## GaIn₅Sb₆ (#5), (100) surface, 13.7 Å film
hybrid DFT (HSE06) results
electron affinity: 3.82 eV

## Co₂Y₃ (#164), (101̄0) surface, 11.9 Å film
DFT (PBEsol) results
work function: 3.33 eV

## Ni4Co8PdPt3 (P3m1)
EAM (force field) results
shear modulus (Hill average): 57.40 GPa
Young's modulus (Hill average): 155.9 GPa
elastic constant C11: 267.2 GPa
elastic constant C12: 164.1 GPa
elastic constant C13: 124.7 GPa
elastic constant C33: 291.1 GPa

## AlCu₃ (#156)
r2SCAN+D4 results
formation energy: -0.04 eV per atom
experiment: AlCu3 (phase not stated): formation enthalpy -16.8 kcal/mol (298 K)

## AcZn2PN4 (I-42m), C substituting for N, 1 in 16
DFT (r2SCAN) results
net spin moment of the cell: 1 μB
largest spin moment on one atom: 0.410 μB

## Ca2LaCu4Si4 (Immm), neutral Cu vacancy (4-fold site), 33-atom cell, from the pure elements
DFT (r2SCAN) results
formation energy: 1.22 eV

## Zn₂CuSr₂Sb₃ (#194)
DFT (r2SCAN) results
lattice constant a: 4.516 Å
lattice constant c: 24.27 Å

## AgAt (silver astatide) (#216), (110) surface, 9.4 Å film
DFT (PBEsol) results
surface energy: 0.12 J/m²

## La₄O (#166)
DFT (PBEsol) results
lattice constant a: 7.202 Å
lattice constant c: 8.845 Å

## Ca₃Na₆Ge₃Se₂Br₁₆ (#1), middle pair
PBEsol+D3(BJ) results
remark: doubtful: it includes the strain energy of another functional's geometry
interaction energy of the pair (negative for attraction): -1.283 eV

## SbS₂ (#12)
r2SCAN+D3(BJ) results
volume: 23.9 Å³ per atom

## LiSeAsS (#8), (010) surface, 5.3 Å film
optB88-vdW results
ionization energy: 5.29 eV

## Ca4IrRh2PtSi4 (Pm)
DFT (r2SCAN) results
density of states within about 0.4 eV of the Fermi level: 0.468 states/eV per atom
energy of mixing from Ca2PtRhSi2 and Ca2IrRhSi2 in the P21/m structure: -1.437 meV/atom

## Y2CoAl (P4/mmm), Zn substituting for Al, 1 in 8
MACE-MPA-0 (machine-learned potential) results
substitution energy: 0.12 eV

## AlNiHf₄ (#124), (101) surface, 6.1 Å film
DFT (r2SCAN) results
mean distance to the nearest neighbour: 2.638 Å
distance between the film's outermost nuclei: 4.638 Å
shortest distance between two atoms: 2.508 Å

## RuFe₅Ti₃Si₃ (#44)
DFT (PBEsol) results
remark: doubtful: the gap is so narrow that the bands may be inverted
electron effective mass: 1.56 electron masses

## AlAg₄Sc₅ (#123), (110) surface, 9.6 Å film
HSE12 results
computed band gap: 0.00 eV

## Al₆Zn₂Ni (#189), (101̄0) surface, 17.9 Å film
DFT (r2SCAN) results
mean distance to the nearest neighbour: 2.511 Å
distance between the film's outermost nuclei: 16.31 Å
shortest distance between two atoms: 2.424 Å

## CoGdC₂ (#9)
DFT (PBEsol) results
computed band gap: 0.00 eV

## Cu₃PdLa₂As₄ (#115)
hybrid DFT (HSE06) results
density of states within about 0.4 eV of the Fermi level: 0.182 states/eV per atom

## Ru₅Nb₂Ta (#55), (100) surface, 10.8 Å film
DFT (PBEsol) results
density of states within about 0.2 eV of the Fermi level: 0.782 states/eV per atom

## CaRuO₃ (calcium ruthenium trioxide) (#62), (001) surface, 7.9 Å film
hybrid DFT (HSE06) results
remark: doubtful
work function: 4.38 eV

## Cu₂AgPt (#123), point defect Pd_Ag, 1 in 8
DFT (r2SCAN) results
density of states within about 0.4 eV of the Fermi level: 0.396 states/eV per atom

## Pd₃Pt₄Ir (#12), point defect Zn_Pd (next to 4 Pd and 8 Pt), 1 in 12
DFT (r2SCAN) results
substitution energy: -1.35 eV

## monoclinic indium germanate, point defect Pt_In, 1 in 6
hybrid DFT (HSE06) results
substitution energy: 4.61 eV

## InB2P2As (P3m1), (11-20) surface, 3.5 Å film
SCAN+rVV10 results
remark: doubtful: it includes the strain energy of another functional's geometry
surface energy: 0.49 J/m²

## Cs₄Au₂AsBi (#38), point defect Ge_Bi, 1 in 4
r2SCAN+D3(BJ)-ATM results
net spin moment of the cell: 1 μB
largest spin moment on one atom: 0.224 μB

## ZnSc₄ (#139), (101) surface, 6.4 Å film
DFT (PBEsol) results
density of states within about 0.2 eV of the Fermi level: 1.922 states/eV per atom

## Hf2ZrTiS8 (P3m1), neutral S vacancy (site 2 of 8), 36-atom cell, from the pure elements
rVV10 results
remark: doubtful
formation energy: 4.04 eV

## Ba2CePtO6 (Fm-3m), neutral O vacancy, 40-atom cell
DD-PBE0 results
computed widest gap near the Fermi level: 2.669 eV
computed gap between filled and empty levels: 2.669 eV

## VLiRb₂S₄ (#70), (010) surface, 16.3 Å film
CHGNet 0.3.0+D3(BJ) (machine-learned potential) results
surface energy: 0.28 J/m²

## CaCu2Ge (P63/mmc), (10-10) surface, 10.7 Å film
HSEsol results
remark: doubtful: it includes the strain energy of another functional's geometry
surface energy: 1.35 J/m²